Calculated properties

r2SCAN run on Ni7ZnAs2 (I4/mmm) finished: real part of the dielectric constant at a wavelength of 633 nm = -8.9, ε″(633 nm) = 19
r2SCAN run on La2Zn4Al3Sn (P-4m2) finished: real part of the dielectric constant at a wavelength of 633 nm = -2.6, ε″(633 nm) = 29
r2SCAN run on Tl3O4 (Fd-3m) finished: real part of the dielectric constant at a wavelength of 633 nm = 2.4, ε″(633 nm) = 1.0
r2SCAN run on CrRu2Ir (P4/mmm) finished: real part of the dielectric constant at a wavelength of 633 nm = -3.4, ε″(633 nm) = 40